Computed values

PtCu₂ in P3̄m1, trigonal by HSE06 -> computed bandgap energy 0.00 eV
CsIO₃ in R3m, rhombohedral, -0.8% (0001) biaxial strain by r²SCAN -> strain-induced change in total energy 0.660 meV per atom, mean in-plane normal stress in the tension-positive convention -0.461 GPa